Simulation summary

When the point defect Hf$_{\mathrm{Ti}}$ in zirconium titanium silicide (Zr$_3$Ti$_2$Si$_3$) in P6$_3$/mcm, no. 193 (sublattice concentration 1/8) is calculated with PBEsol, the substitutional energy is 0.26 eV.
When the point defect Pb$_{\mathrm{Al}}$ (4-fold site) in scandium aluminum carbide (ScAl$_3$C$_3$) in P6$_3$/mmc, no. 194 (sublattice concentration 1/24) is calculated with r²SCAN, the substitutional energy is 4.40 eV.
We ran WC on Si substituting for Al in AlBN2 in P3m1 (1 in 9) (remark: doubtful: it includes the strain energy of another functional's geometry) and found that its substitutional energy is 2.26 eV.
We ran PET-OMAD-S (machine-learned potential) on the point defect Ge$_{\mathrm{In}}$ in Zr$_2$InN MAX phase (sublattice concentration 1/8) and found that its substitutional energy is -0.20 eV.
When V substituting for Nb in TaNb2CN2 in P-6m2 (1 in 8) is calculated with SevenNet-l3i5 (machine-learned potential), the substitutional energy is 0.65 eV.
When Al substituting for Ge in Sn5Ge3 in P-43m (1 in 12) is calculated with PBE (remark: doubtful: it includes the strain energy of another functional's geometry), the substitutional energy is 0.06 eV.
When the point defect B$_{\mathrm{N}}$ (next to 4 Hf and 2 Ti) in hafnium titanium nitride (HfTi$_2$N$_3$) in I4/mmm, no. 139 (sublattice concentration 1/15) is calculated with PBEsol, the substitutional energy is 3.35 eV.
When Cl substituting for S (site 2 of 2) in Cd3S2Se in P3m1 (1 in 8) is calculated with r2SCAN+D3(BJ)-ATM, the substitutional energy is 0.67 eV.
We ran PET-OMat-S (machine-learned potential) on the point defect Bi$_{\mathrm{Ti}}$ in Mg$_2$TiSiO$_6$ in R3, no. 146 (sublattice concentration 1/4) and found that its substitutional energy is 7.58 eV.
When Pb substituting for Au in Au2S in Pn-3m (1 in 16) is calculated with PET-OMAD-S (machine-learned potential) (remark: doubtful: the cells may differ in a second way, such as a distortion that only some of them made, so their differences needn't come from the stated change), the substitutional energy is -0.26 eV.
We ran rev-vdW-DF2 on F substituting for O in IrO2 in P42/mnm (1 in 16) (remark: doubtful: it includes the strain energy of another functional's geometry) and found that its substitutional energy is 0.49 eV.
We ran LAK on the point defect Nb$_{\mathrm{Mo}}$ (15-fold site) in molybdenum silicide (Mo$_5$Si$_3$) in P6$_3$/mcm, no. 193 (sublattice concentration 1/20) (remark: doubtful: it includes the strain energy of another functional's geometry) and found that its substitutional energy is -0.81 eV.
We ran PET-OMat-S+D3(BJ) (machine-learned potential) on the point defect Al$_{\mathrm{Ga}}$ (4-fold site) in indium gallium oxide (InGaO$_3$) in P1, no. 1 (sublattice concentration 1/6) and found that its substitutional energy is -2.56 eV.
We ran PET-MAD-S 1.6 (machine-learned potential) on the point defect Ga$_{\mathrm{Sn}}$ in cesium tin iodide (Cs$_2$SnI$_6$) in Fm$\bar{3}$m, no. 225 (sublattice concentration 1/4) and found that its substitutional energy is 0.66 eV.
We ran MACE-MPA-0 (machine-learned potential) on the point defect Cl$_{\mathrm{C}}$ in Nb$_2$CN in P$\bar{6}$m2, no. 187 (sublattice concentration 1/12) and found that its substitutional energy is 0.73 eV.
When the point defect Zr$_{\mathrm{Ti}}$ in lanthanum titanium bismuth oxide (La$_2$TiBiO$_6$) in R3, no. 146 (sublattice concentration 1/4) is calculated with PET-OMat-S (machine-learned potential), the substitutional energy is -0.95 eV.
We ran r²SCAN on Si substituting for As in Ga3AsSb2 in I-4m2 (1 in 5) and found that its substitutional energy is 1.26 eV.
When the point defect Ta$_{\mathrm{Ti}}$ (site 3 of 3) in barium strontium titanium oxide (Ba$_2$SrTi$_3$O$_9$) in Cm, no. 8 (sublattice concentration 1/6) is calculated with PBE, the substitutional energy is 0.47 eV.
We ran PBE on the point defect Ag$_{\mathrm{Ni}}$ in hafnium platinum nickel germanide (Hf$_2$PtNiGe$_2$) in P$\bar{4}$m2, no. 115 (sublattice concentration 1/4) and found that its substitutional energy is 2.37 eV.
When F substituting for O (next to 2 Nb and 1 W) in Nb2WVO8 in P2/m (1 in 16) is calculated with LDA, the substitutional energy is 0.45 eV.
When C substituting for N (next to 6 Nb) in ZrNbN2 in P-3m1 (1 in 16) is calculated with PET-OMat-S (machine-learned potential), the substitutional energy is 1.15 eV.
We ran r²SCAN on the point defect Ni$_{\mathrm{Zn}}$ (site 2 of 2) in cadmium zinc oxide (CdZn$_2$O$_3$) in P2$_1$, no. 4 (sublattice concentration 1/8) and found that its substitutional energy is 1.65 eV.
We ran PET-OMat-S (machine-learned potential) on the point defect Au$_{\mathrm{Ru}}$ in ruthenium germanide (RuGe) in Pm$\bar{3}$m, no. 221 (sublattice concentration 1/16) and found that its substitutional energy is 2.04 eV.
We ran r2SCAN+D3(BJ) on P substituting for Se (site 1 of 3) in SnPt2Se6 in P-3m1 (1 in 24) and found that its substitutional energy is 0.50 eV.